Computed values

ScGa3O6 (space group Cm) / DFT (r2SCAN) / a-axis length 11.17 angstrom / unit cell dimension b 3.056 angstrom / c 6.478 angstrom / D_calc 5.465 g/cm3 / average nearest-neighbor distance 1.922 angstrom / conventional unit-cell parameter β 105.8 degrees
titanium nickel arsenide (TiNi₄As₂) (space group P4₂/mnm), +3% [110] uniaxial strain / DFT-PBEsol / a-axis length 6.956 angstrom / c 3.660 angstrom / D_calc 8.116 g/cm3 / average nearest-neighbor distance 2.367 angstrom / minimum first-shell distance around Ni 2.288 angstrom / d_max from Ni to its first coordination shell 2.570 angstrom
MoSeTe, sheet / DFT-PBE / a-axis length 3.431 angstrom / average nearest-neighbor distance 2.611 angstrom / thickness excluding van der Waals radii 3.478 angstrom / minimum first-shell distance around Te 2.718 angstrom / d_max from Te to its first coordination shell 2.718 angstrom
Mo2Ru5Co (space group Amm2), -1% biaxial strain in the (010) plane / DFT-PBE / a-axis length 4.264 angstrom / unit cell dimension b 5.490 angstrom / c 9.331 angstrom / D_calc 11.50 g/cm3 / average nearest-neighbor distance 2.636 angstrom / minimum first-shell distance around Ru 2.620 angstrom
PtNi5Ge2Si4 (space group Pm), +1.5% biaxial strain in the (010) plane / DFT-PBEsol / a-axis length 5.786 angstrom / unit cell dimension b 3.240 angstrom / c 7.996 angstrom / D_calc 8.287 g/cm3 / average nearest-neighbor distance 2.365 angstrom / minimum first-shell distance around Si 2.307 angstrom
CuAsF₄ (space group Cmmm), pressure: 8 GPa / DFT-PBEsol / a-axis length 6.499 angstrom / unit cell dimension b 6.578 angstrom / c 3.407 angstrom / D_calc 4.891 g/cm3 / average nearest-neighbor distance 1.988 angstrom
Zn4SSeTe2 (space group Pm) / DFT-PBE / a-axis length 7.216 angstrom / unit cell dimension b 4.172 angstrom / c 7.221 angstrom / D_calc 5.086 g/cm3 / average nearest-neighbor distance 2.473 angstrom / conventional unit-cell parameter β 109.5 degrees
TiSiC₂ (space group R3m), -0.8% [0001] uniaxial strain / DFT-PBEsol / a-axis length 3.174 angstrom / c 15.86 angstrom / D_calc 3.598 g/cm3 / average nearest-neighbor distance 1.923 angstrom / minimum first-shell distance around C 1.892 angstrom / d_max from C to its first coordination shell 2.056 angstrom
titanium tungsten oxide (TiWO₅) (space group Pmc2₁) / DFT-PBEsol / a-axis length 3.366 angstrom / unit cell dimension b 11.86 angstrom / c 5.602 angstrom / D_calc 4.631 g/cm3 / average nearest-neighbor distance 1.784 angstrom
Hf₃S₄Se₂ (space group P3̄m1), +1% (0001) biaxial strain / PBE+D3(BJ) / a-axis length 3.674 angstrom / c 17.52 angstrom / D_calc 6.662 g/cm3 / average nearest-neighbor distance 2.572 angstrom / minimum first-shell distance around Se 2.672 angstrom / d_max from Se to its first coordination shell 2.672 angstrom
phenacite-type Ge₃N₄, -0.75% [11̄00] uniaxial strain / DFT-PBEsol / a-axis length 8.013 angstrom / c 3.085 angstrom / D_calc 5.274 g/cm3 / average nearest-neighbor distance 1.834 angstrom / minimum first-shell distance around N 1.830 angstrom / d_max from N to its first coordination shell 1.848 angstrom [experiment: unstrained Ge3N4 (hexagonal): density = 5.25 g/cm³ (powder, 298 K); unstrained Ge3N4 (β, P63/m): a = 8.028, c = 3.077 Å]
barium strontium titanium oxide (Ba₂SrTi₃O₉) (space group P4mm), -0.8% (001) biaxial strain / DFT-PBE / a-axis length 3.941 angstrom / c 12.52 angstrom / D_calc 5.552 g/cm3 / average nearest-neighbor distance 2.074 angstrom / minimum first-shell distance around Sr 2.679 angstrom / d_max from Sr to its first coordination shell 2.941 angstrom